compound & symmetry & functional & remark & energy of mixing from CdInPSe and CdGaPSe in the R3m structure [meV/atom] \\
\hline
GaIn$_{2}$Cd$_{3}$P$_{3}$Se$_{3}$ & Cm & DFT (LDA) & doubtful: it includes the strain energy of another functional's geometry & -2.393 \\